First-principles data

Within HSE06+SOC, AuSiAs (C2) is found to have a number density of carriers of each sign without doping at 600 K of 2.6e+16 per cm³ and a number density of carriers of each sign without doping at 900 K of 8.3e+17 per cm³.
Within HSE06+SOC, Ba3Mg2Sb4 (C2/m) is found to have a number density of carriers of each sign without doping at 300 K of 2.6e+19 per cm³, a number density of carriers of each sign without doping at 600 K of 5.1e+19 per cm³ and a number density of carriers of each sign without doping at 900 K of 8.1e+19 per cm³.